DFT results

Formula & Symmetry & Functional & Remark & Result \\
\hline
CuIrS2 & P21/m, no. 11 & r²SCAN & doubtful: it includes the strain energy of another functional's geometry & ΔE_f -0.4 eV per atom \\
Y2PdAuAl4 & Amm2 & r²SCAN-L & - & electronic density of states near the Fermi level (within about 0.2 eV) 0.260 states/eV per atom \\